First-principles data

Calculations on the gas-phase reaction Sn(NMe2)2 → Sn(NMe2) + NMe2 with PBE0-D3(BJ) yield a Sn-N internuclear distance to the outgoing ligand in the undissociated reactant of 2.044 Å, a total Wiberg-Mayer bond order to the leaving ligand of 0.98, an inverse compliance constant of the breaking bond of 270 N/m, a Bader fragment charge of the leaving ligand before dissociation of -0.54 e and an electronic dissociation energy to unrelaxed fragments of 253 kJ/mol.
Calculations on the gas-phase reaction SnCl3(hmds) → SnCl3 + hmds (hmds: bis(trimethylsilyl)amido) with PBE0-D3(BJ) yield a Sn-N internuclear distance to the outgoing ligand in the undissociated reactant of 1.992 Å, a total Wiberg-Mayer bond order to the leaving ligand of 0.85, an inverse compliance constant of the breaking bond of 310 N/m, a Bader fragment charge of the leaving ligand before dissociation of -0.43 e and an electronic dissociation energy to unrelaxed fragments of 339 kJ/mol.
With PBE0-D3(BJ), we obtain for the gas-phase reaction SnH2(NH2Me) → SnH2 + MeNH2 a Sn-N internuclear distance to the outgoing ligand in the undissociated reactant of 2.365 Å, a total Wiberg-Mayer bond order to the leaving ligand of 0.45, an inverse compliance constant of the breaking bond of 82 N/m, a Bader fragment charge of the leaving ligand before dissociation of 0.11 e and an electronic dissociation energy to unrelaxed fragments of 111 kJ/mol.
Calculations on the gas-phase reaction SnH3(NHMe) → SnH3 + NHMe with PBE0-D3(BJ) yield a Sn-N internuclear distance to the outgoing ligand in the undissociated reactant of 2.030 Å, a total Wiberg-Mayer bond order to the leaving ligand of 0.85, an inverse compliance constant of the breaking bond of 264 N/m, a Bader fragment charge of the leaving ligand before dissociation of -0.53 e and an electronic dissociation energy to unrelaxed fragments of 282 kJ/mol.
Calculations on the gas-phase reaction Sn(NMe2)3(OiPr) → Sn(NMe2)2(OiPr) + NMe2 with PBE0-D3(BJ) yield a Sn-N internuclear distance to the outgoing ligand in the undissociated reactant of 2.019 Å, a total Wiberg-Mayer bond order to the leaving ligand of 0.77, an inverse compliance constant of the breaking bond of 255 N/m, a Bader fragment charge of the leaving ligand before dissociation of -0.53 e and an electronic dissociation energy to unrelaxed fragments of 251 kJ/mol.
Calculations on the gas-phase reaction SnH2(NH3) → SnH2 + NH3 with PBE0-D3(BJ) yield a Sn-N internuclear distance to the outgoing ligand in the undissociated reactant of 2.390 Å, a total Wiberg-Mayer bond order to the leaving ligand of 0.44, an inverse compliance constant of the breaking bond of 74 N/m, a Bader fragment charge of the leaving ligand before dissociation of 0.11 e and an electronic dissociation energy to unrelaxed fragments of 98 kJ/mol.
Calculations on the gas-phase reaction SnCl3(NiPr2) → SnCl3 + NiPr2 with PBE0-D3(BJ) yield a Sn-N internuclear distance to the outgoing ligand in the undissociated reactant of 1.987 Å, a total Wiberg-Mayer bond order to the leaving ligand of 0.86, an inverse compliance constant of the breaking bond of 281 N/m, a Bader fragment charge of the leaving ligand before dissociation of -0.40 e and an electronic dissociation energy to unrelaxed fragments of 261 kJ/mol.
With PBE0-D3(BJ), we obtain for the gas-phase reaction SnH2(NCMe) → SnH2 + MeCN (NCMe: acetonitrile) a Sn-N internuclear distance to the outgoing ligand in the undissociated reactant of 2.346 Å, a total Wiberg-Mayer bond order to the leaving ligand of 0.42, an inverse compliance constant of the breaking bond of 58 N/m, a Bader fragment charge of the leaving ligand before dissociation of 0.02 e and an electronic dissociation energy to unrelaxed fragments of 70 kJ/mol.